Computed values

samarium bismuth nitride Sm₃BiN in Pm-3m, no. 221 / r²SCAN / volumetric mass density: 9.28 g/cm3 / signed distance to the hull of all other phases (positive above): 118 meV per atom / electronic density of states at the Fermi level N(E_F): 0.64 per eV per atom
α-ScO(OH) / r²SCAN+rVV10 / total magnetic moment per atom: 0.00 Bohr magnetons per atom
mercury platinum iodide Hg₂PtI₆ in P2₁/c, no. 14 / r²SCAN+rVV10 / calculated band-gap energy: 0.79 eV
potassium cadmium scandium telluride KCdScTe₃ in Cmcm, no. 63 / HSE / calculated E_g^dir: 1.83 eV
dolomite-type Mg₀.₅Cd₀.₅CO₃ in R-3, no. 148 / HSE / calculated E_g^dir: 6.51 eV
sodium thallium sulfide NaTlS₂ in I-42d, no. 122, metal: Na / r²SCAN / reduction potential vs. Na: 1.97 V / theoretical Na capacity of the first reduction plateau: 74 mAh/g / upper limit of the electrochemical stability window vs. Na: 2.05 V / Na capacity of the first oxidation step: 34 mAh/g
copper titanium selenide Cu₄TiSe₄ in R3m, no. 160 / GGA-PBE / volume per atom: 20.6 A^3/atom
Heusler Rh₂MnGe / r²SCAN / G-modulus: 65 GPa / tensile modulus: 178 GPa
lithium copper sulfide Li₅Cu₃S₄ in Pm, no. 6 / r²SCANh / calculated E_g^dir: 2.48 eV / volumetric mass density: 3.56 g/cm3 / signed distance to the hull of all other phases (positive above): 20 meV per atom
Rb₆Ag₂OS in Fm-3m, no. 225 / r²SCAN / volume per atom: 41.9 A^3/atom
half-Heusler TiRhSb in F-43m, no. 216 / r²SCAN / total magnetic moment per atom: 0.00 Bohr magnetons per atom
HfNI in R-3m / HSE06 with spin-orbit coupling / calculated band-gap energy: 1.32 eV